At the r2SCAN+rVV10 level, a single W adatom on Ir(111) under 3% of biaxial tension (remark: not checked against measurements; the program warned about an electronic state) shows a lowest hopping diffusion barrier of 0.699 eV.
At the PBEsol level, a single Rh adatom on Au(111) (remark: the same calculation in r2SCAN+rVV10 missed its lab check on barriers; functionals disagree on its spin) shows a lowest hopping diffusion barrier of 0.144 eV.
According to RPBE, a Co adatom on Rh(110) (remark: the same calculation in r2SCAN+rVV10 missed its lab check on barriers) has a lowest hopping diffusion barrier of 0.397 eV, a hopping barrier in the direction with the second-lowest diffusion barrier of 1.171 eV and an E_a (exchange mechanism, adatom with surface atom) of 0.707 eV.
According to PBEsol, a single Pt adatom on W(110) under 1.5% of biaxial tension (remark: not checked against measurements) has a lowest hopping diffusion barrier of 0.620 eV.
At the rev-vdW-DF2 level, a single Au adatom on monolayer WSe2 under 3% of biaxial tension (remark: the same calculation in r2SCAN+rVV10 missed its lab check on barriers) shows a lowest hopping diffusion barrier of 0.045 eV.
At the PBEsol level, one Ni atom adsorbed on the Mo(110) slab with an applied equibiaxial tensile strain of 3% (remark: not checked against measurements) shows a lowest hopping diffusion barrier of 0.438 eV.
According to RPBE, a single Pt adatom on Ta(100) (remark: the same calculation in r2SCAN+rVV10 missed its lab check on barriers) has a lowest hopping diffusion barrier of 1.171 eV and an E_a (exchange mechanism, adatom with surface atom) of 1.987 eV.
At the RPBE level, an isolated W atom on Pt(111) precovered with 1/4 monolayer of S (remark: not checked against measurements; it has partly or wholly broken a bond of the surface; the added element's arrangement is assumed) shows a lowest hopping diffusion barrier of 0.707 eV.